Calculated properties

r²SCAN with spin–orbit coupling run on Br7 Cs3 Sr2 (No. 139) finished: magnitude of the valence-band spin splitting = 0.00 meV, linear-in-k valence-band spin-splitting parameter = 0.00 eV Å, CB spin splitting = 0.00 meV, conduction-band spin-splitting constant α = 0.00 eV Å
r2SCAN run on Ag2HgO2 (P43212) finished: NN Hg–O separation = 2.04 Å, NN Ag–O separation = 2.10 Å
r²SCAN+rVV10 run on As1 N1 Sn1 (No. 14) finished: interband part of Im ε(ω) at a photon energy of 0.5 eV = 0.17, interband part of Im ε(ω) at a photon energy of 0.75 eV = 0.12, interband part of Im ε(ω) at a photon energy of 1 eV = 0.70, interband part of Im ε(ω) at a photon energy of 1.25 eV = 1.8, interband part of Im ε(ω) at a photon energy of 1.5 eV = 5.6, interband part of Im ε(ω) at a photon energy of 2 eV = 20
r2SCAN run on Cr1 Ru1 Ta1 V1 (No. 99) finished: unscreened plasma energy of the conduction electrons = 3.86 eV, minimum unscreened plasma energy over polarizations = 3.58 eV, lowest plasmon energy = 11.33 eV, solar-weighted absorptance of an optically thick sample = 38 %, fraction of daylight transmitted by a 10-nm-thick film = 14 %, hyperbolic window width = 0.00 eV